Simulation summary

reaction SiH2Cl2* → SiH2Cl* + Cl* on Si-terminated PtSi(011) (axes b < a < c) precovered with 6.3 Cl per nm², in-plane cell area 1.58 nm²
functional: harmonic transition-state theory on RPBE//rev-vdW-DF2
remark: the barrier may be too high, as the path starts above the reactants' lowest state; the surface itself rearranges; the layer rearranges into a higher form than its reference, and a lower one may exist
log10 of the reaction probability per collision from the gas (300 °C, if the layer doesn't block it): -35.1

the reaction RhH(CO)4* → Rh(CO)4* + H* on Rh(111) precovered with 7.9 O per nm², 1.01 nm² cell
functional: harmonic transition-state theory on RPBE//rev-vdW-DF2
remark: the layer rearranges into a higher form than its reference, and a lower one may exist; the search may have missed a lower arrangement of the layer; the saddle is mainly another motion than the bond's breaking; may be too fast, as any rise to the separated fragments isn't counted
log10 of the reaction probability per collision from the gas (300 °C, if the layer doesn't block it): -11.0

Si3H8(ads) → SiH3SiH2SiH2(ads) + H(ads) on tetragonal WSi2(112) (Si termination, Si precoverage 14.5 nm⁻²), in-plane cell area 1.24 nm²
functional: harmonic transition-state theory on r2SCAN+rVV10//rev-vdW-DF2
remark: the same calculation in rev-vdW-DF2 missed its lab check on clean surfaces' barriers; the barrier may be far too high, as the path may not begin at the reactant's lowest pose; the search may have missed a lower arrangement of the layer
log10 of the reaction probability per collision from the gas (300 °C): -3.5

CH3OH* → CH3O* + H* on Ru(10-15) with 0.6 p-cymene molecules per nm² preadsorbed, 1.69 nm² cell, cymene: p-cymene
functional: harmonic transition-state theory on optB88-vdW//rev-vdW-DF2
remark: the same calculation in rev-vdW-DF2 missed its lab check on clean surfaces' barriers; the search may have missed a lower arrangement of the layer; any barrier to entering the layer is left out
log10 of the reaction probability per collision from the gas (300 °C, if the layer doesn't block it): 0.0

SiH4* dissociation to SiH3* + H* on the (111) face of Si-terminated CoSi2 carrying 6.3 CH2CHCH2 per nm², in-plane cell area 1.12 nm²
functional: harmonic transition-state theory on RPBE//rev-vdW-DF2
remark: the barrier may be too high, as the path starts above the reactants' lowest state; the surface itself rearranges; the layer rearranges into a higher form than its reference, and a lower one may exist; the search may have missed a lower arrangement of the layer; the barrier may be too low, as DFT didn't follow the whole path
log10 of the reaction probability per collision from the gas (300 °C, if the layer doesn't block it): -27.5

the reaction NiCl2* → NiCl* + Cl* on Al/Ni-terminated NiAl(110) precovered with 3.2 CH3CH(CH2)CH3 per nm², 0.94 nm² cell
functional: harmonic transition-state theory on optB88-vdW//rev-vdW-DF2
remark: the same calculation in rev-vdW-DF2 missed its lab check on clean surfaces' barriers; any barrier to entering the layer is left out
log10 of the reaction probability per collision from the gas (300 °C, if the layer doesn't block it): 0.0

reaction (CH3)2NNH2* → N(CH3)2* + NH2* on Mo(110) precovered with 1.1 PhMe per nm², in-plane cell area 1.75 nm²
functional: harmonic transition-state theory on rev-vdW-DF2
remark: this method missed its lab check on clean surfaces' barriers; any barrier to entering the layer is left out; may be too fast, as any rise to the separated fragments isn't counted
log10 of the reaction probability per collision from the gas (300 °C, if the layer doesn't block it): 0.0

the reaction Al(CH3)3* → Al(CH3)2* + CH3* on Al-terminated Al3Ti(110) precovered with 17.9 Ti per nm², 1.4 nm² cell
functional: harmonic transition-state theory on r2SCAN+rVV10//rev-vdW-DF2
remark: the same calculation in rev-vdW-DF2 missed its lab check on clean surfaces' barriers; the surface itself rearranges; the program warned about an electronic state; no saddle was found on the path
log10 of the reaction probability per collision from the gas (300 °C): 0.0

reaction Al(CH3)2Cl* → Al(CH3)Cl* + CH3* on Al-terminated γ-TiAl(110) precovered with 6.6 I per nm², in-plane cell area 1.37 nm²
functional: harmonic transition-state theory on r2SCAN+rVV10//rev-vdW-DF2
remark: the same calculation in rev-vdW-DF2 missed its lab check on clean surfaces' barriers; the saddle has no imaginary mode on a rigid slab; the surface itself rearranges; the layer rearranges into a higher form than its reference, and a lower one may exist; may include a further rebuilding of the surface; the slab's lower magnetic state isn't used; may be too fast, as any rise to the separated fragments isn't counted
log10 of the reaction probability per collision from the gas (300 °C, if the layer doesn't block it): -14.9

IrF6(ads) → IrF5(ads) + F(ads) on Si-terminated IrSi(011), axes b < a < c, at an I precoverage of 7.6 nm⁻², in-plane cell area 1.57 nm²
functional: harmonic transition-state theory on r2SCAN+rVV10//rev-vdW-DF2
remark: the same calculation in rev-vdW-DF2 missed its lab check on clean surfaces' barriers; the layer rearranges into a higher form than its reference, and a lower one may exist; any barrier to entering the layer is left out; may be too fast, as any rise to the separated fragments isn't counted
log10 of the reaction probability per collision from the gas (300 °C, if the layer doesn't block it): 0.0

reaction MoH2Cp2* → MoHCp2* + H* on Si-terminated tetragonal MoSi2(112) precovered with 4.8 I per nm², in-plane cell area 1.65 nm²
functional: harmonic transition-state theory on RPBE//rev-vdW-DF2
remark: the surface itself rearranges; the layer rearranges into a higher form than its reference, and a lower one may exist; any barrier to entering the layer is left out; may be too fast, as any rise to the separated fragments isn't counted
log10 of the reaction probability per collision from the gas (300 °C, if the layer doesn't block it): -28.2

reaction IrCp(CO)2* → Ir(cyclo[CCHCHCHCH])(CO)2* + H* on Ir(111) precovered with 1.9 (Cp) per nm², in-plane cell area 1.61 nm²
functional: harmonic transition-state theory on r2SCAN+rVV10//rev-vdW-DF2
remark: the same calculation in rev-vdW-DF2 missed its lab check on clean surfaces' barriers; the layer has a lower arrangement that the search missed; may be too fast, as any rise to the separated fragments isn't counted
log10 of the reaction probability per collision from the gas (300 °C, if the layer doesn't block it): 0.0

the reaction Si3H8* → SiH3SiH2SiH2* + H* on Si-terminated NbSi2(10-12) precovered with 6.5 Br per nm², 1.53 nm² cell
functional: harmonic transition-state theory on r2SCAN+rVV10//rev-vdW-DF2
remark: the same calculation in rev-vdW-DF2 missed its lab check on clean surfaces' barriers; the surface itself rearranges; the layer rearranges into a higher form than its reference, and a lower one may exist; the barrier may be far too high, as the top wasn't joined to the reactant; getting through the layer probably has a higher barrier; no saddle, as the path falls straight to the products
log10 of the reaction probability per collision from the gas (300 °C, if the layer doesn't block it): -5.7

H loss from SiHCl3* to give SiCl3* and H* on the Si-terminated (110) facet of Mo3Si already carrying 11.8 N adatoms per nm², in-plane cell area 1.35 nm²
functional: harmonic transition-state theory on optB88-vdW//rev-vdW-DF2
remark: the same calculation in rev-vdW-DF2 missed its lab check on clean surfaces' barriers; the layer has a lower arrangement that the search missed; the surface itself rearranges; counts from the reactant's rearranged layer; may include a further rebuilding of the surface
log10 of the reaction probability per collision from the gas (300 °C, if the layer doesn't block it): -3.4

the reaction Si2H6* → 2 SiH3* on Ru/Si-terminated CsCl-type RuSi(110) precovered with 7.2 Cl per nm², 0.97 nm² cell
functional: harmonic transition-state theory on optB88-vdW//rev-vdW-DF2
remark: the same calculation in rev-vdW-DF2 missed its lab check on clean surfaces' barriers; the surface itself rearranges; the layer rearranges into a higher form than its reference, and a lower one may exist; any barrier to entering the layer is left out
log10 of the reaction probability per collision from the gas (300 °C, if the layer doesn't block it): 0.0

the reaction Cu(P(CH3)3)(acac)* → Cu(CH3C(O)CHC(CH2)O)(P(CH3)3)* + H* on Al-terminated θ-CuAl2(001) precovered with 15.9 Al per nm², 1.83 nm² cell, acac: acetylacetonate
functional: harmonic transition-state theory on RPBE//rev-vdW-DF2
remark: the surface itself rearranges; may be too fast, as any rise to the separated fragments isn't counted
log10 of the reaction probability per collision from the gas (300 °C): -8.9